formula, system, method, Bader charge of the P atom (defect charge +5) [e], Bader charge of the P atom (defect charge +3) [e], Bader charge of the P atom (defect charge +1) [e], Bader charge of the P atom (defect charge 0) [e], Bader charge of the P atom (defect charge -1) [e]
w-aluminum nitride, Pᵢ, r2SCAN meta-GGA, 3.57, 1.89, 0.33, -0.25, -0.89